First-principles data

We ran HSE06 on r2SCAN geometries on an O atom (bonded to 3 Ga; 3.92 Å from the defect) at an O vacancy (charge 0; the missing O was bonded to 3 In and 1 Ga; nearest metals In at 1.5 Å, In at 2.1 Å, Ga at 2.5 Å, In at 2.8 Å and Ga at 3.5 Å) in a-InGaZnO4 (remark: such values missed their lab check; a learned potential made the glass) and found that its ¹⁷O quadrupolar coupling constant C_Q is 6.74 MHz.